First-principles data

α-cristobalite SiO2(101) slab with single (Q3) silanols at a coverage of 4.9 nm⁻², Si atom (in a molecule with no bond to the surface; bonded to N and 3 C) of intact adsorbed trimethyl(pyrrolidino)silane, at a coverage of 0.61/nm²
functional: HSE06 ΔSCF on r2SCAN+rVV10 geometries
remark: not checked against measurements
core-level Si 2p3/2 binding-energy shift (relative to Si bonded to N and 3 C in gaseous SiMe3(NC4H8)): 0.34 eV

appearance of H⁺ from gaseous NbH3 under electron impact (co-products: NbH2 + 2 e⁻)
functional: CCSD(T)//ωB97X-D3(BJ)
remark: not checked against measurements; a structure keeps a stray imaginary mode
thermochemical threshold energy at 0 K: 16.33 eV

pristine Cu(111), intact adsorbed SiH3Me, at a coverage of 1.14/nm²
functional: r2SCAN on r2SCAN+rVV10 geometries
work function with the adsorbate: 4.29 eV

dissociation step *Ru(CH3)(CO)2 → *Ru(CO)2 + *CH3 on the (0001) facet of Ru
functional: r2SCAN+rVV10//rev-vdW-DF2
remark: the same calculation in rev-vdW-DF2 missed its lab check; no saddle, as the path falls straight to the products
energy of the proposed path's top above the adsorbed reactant: 0.65 eV

InGaZnO4 (P2/m, No. 10), F interstitial complexed with a substitutional F impurity at the O site, cation-ordered structure, lowest-energy configuration for each charge state
functional: HSE
remark: the supercell may bias an open shell's anisotropy; not checked against measurements
change in formation energy at a hydrostatic volume change of -1.5% (charge +2, Fermi level at the valence band top): 265 meV
change in formation energy at a hydrostatic volume change of +1.5% (charge +2, Fermi level at the valence band top): -264 meV
change in formation energy at -2% biaxial strain in the (001) plane (charge +2, Fermi level at the valence band top): 265 meV
change in formation energy at +2% biaxial strain in the (001) plane (charge +2, Fermi level at the valence band top): -192 meV
change in formation energy at -1% strain under uniaxial stress along [100] (charge +2, Fermi level at the valence band top): 50 meV
change in formation energy at +1% strain under uniaxial stress along [100] (charge +2, Fermi level at the valence band top): -47 meV

zincblende AlP, substitutional Cl impurity at the P site, defect charge +2, concentration 1e20 cm⁻³, carrier-phonon scattering not included
functional: HSE06 (partly with r2SCAN force constants) + T-matrix and Boltzmann transport
remark: the same calculation in r2SCAN missed its lab check on dopants that give free carriers
mean phonon-defect scattering rate from the mass change alone (1 THz): 0.00094 ns⁻¹
mean phonon-defect scattering rate from the mass change alone (1.5 THz): 0.0052 ns⁻¹
mean phonon-defect scattering rate from the mass change alone (2 THz): 0.019 ns⁻¹
mean phonon-defect scattering rate from the mass change alone (3 THz): 0.17 ns⁻¹
mean phonon-defect scattering rate from the mass change alone (4 THz): 0.85 ns⁻¹
mean phonon-defect scattering rate from the mass change alone (6 THz): 0.90 ns⁻¹

CH3C(CH2)NH2 adsorbed on Mo/N-terminated β-Mo2N(001)
functional: rev-vdW-DF2
remark: this method missed its lab check
adsorption energy (negative if bound): -2.21 eV
formation energy (against CH4(g), NH3(g) and H2(g)): 1.03 eV

Hf at the coincidence interface of Cu(111) with N-terminated TiN(111), one solute atom per 0.66 nm², matched at 4:3 surface cells, rotated by 30°, TiN strained by -2.4% and -2.4%
functional: r²SCAN
remark: not checked against measurements; an idealized interface, with no sites tried inside the TiN; the two sides sheared, so it depends on the coverage
free-surface segregation energy from a substitutional site in bulk Cu (negative if bound) (solute on the Cu fracture surface): -0.10 eV

interstitial O in amorphous In-Zn oxide (In:Zn = 1:1), at a site where it rests at charge 0 as a peroxide ion, with O bonded to In at 2.19 Å, In at 2.23 Å, In at 2.30 Å, and O bonded to Zn at 1.99 Å, In at 2.27 Å, Fermi level at the conduction band minimum, against ½O2
functional: DD-PBE0
remark: a learned potential made the glass; not checked against measurements, and a related check on crystals missed; one site in one model; includes a lasting rearrangement of the glass
formation energy (charge -2): -1.03 eV

3C-SiC, substitutional Be impurity at the C site
functional: r2SCAN with HSE06 band edges
transition level above valence band (+1/0): 1.33 eV
transition level below conduction band (+1/0): 0.89 eV
transition level above valence band (0/-1): 1.86 eV
transition level below conduction band (0/-1): 0.37 eV
lab value: SiC (6H, P63mc): defect level above the valence band = 420 meV (for Be, 300 to 1000 K, acceptor, Hall data); SiC (phase not stated): defect level above the valence band = 0.42 eV (for Be, acceptor, first of two levels, simplified model analysis, Hall measurements)

single gas-phase pair of neutral Li and Cu atoms, head-on impact, CM-frame energies, lowest electronic state obtained
functional: scalar-relativistic ωB97M-V
remark: not checked against measurements
distance of closest approach (at 1 eV): 1.447 Å
distance of closest approach (at 3 eV): 1.304 Å
distance of closest approach (at 10 eV): 1.067 Å
distance of closest approach (at 30 eV): 0.844 Å
distance of closest approach (at 100 eV): 0.618 Å
distance of closest approach (at 300 eV): 0.4234 Å

amorphous 1:3:2 indium-gallium-zinc oxide, O atom (bonded to 1 In and 3 Zn; 3.30 Å from the defect) at an O vacancy (charge +2; the missing O was bonded to 1 In, 1 Ga and 1 Zn; nearest metals Zn at 2.4 Å, In at 2.9 Å, Ga at 3.2 Å, Ga at 3.3 Å and Ga at 3.4 Å)
functional: r²SCAN
remark: such values missed their lab check; a learned potential made the glass
quadrupole coupling C_Q of ¹⁷O: -2.13 MHz
field-gradient asymmetry η: 0.79

tetragonal ZrO2, substitutional Mo impurity at the Zr site
functional: DD-RSH-CAM
emission width at 300 K (electron capture at charge +2): 0.76 eV

wurtzite GaN co-doped with Zn (8.33% of cation sites) and Hf (8.33% of cation sites), fully relaxed, one Ga40Zn4Hf4N48 SQS, uniform switching through the layered hexagonal (P6_3/mmc) structure
functional: GGA-PBEsol
remark: not checked against measurements
switching barrier: 344.7 meV per formula unit
energy of the reversed state relative to the start, with the dopants left in place: 0.7 meV per formula unit
spontaneous polarization (half the charge switched along c): 127.3 μC/cm²

dissociative electron capture by gaseous SiH3(NCO) to give SiH2(NCO) + H⁻
functional: PBE0-D3(BJ)//ωB97X-D3(BJ)
remark: not checked against measurements
thermochemical threshold energy at 0 K: 3.11 eV

nitrogen occupying interstitial sites at the (110) twin boundary of MnP-structured NiSi, 1.47 at/nm² of solute
functional: r²SCAN
shortest N-Si distance: 1.76 Å
shortest N-Ni distance: 1.95 Å
Bader charge of the N solute: -2.23 e
expansion normal to the boundary, relative to the clean one: 0.09 Å